trigonal W2TiMoTe8 (P3m1, #156), +0.8% uniaxial deformation along [1-100] by r²SCAN+rVV10 => atomic volume 26.4 Å^3/atom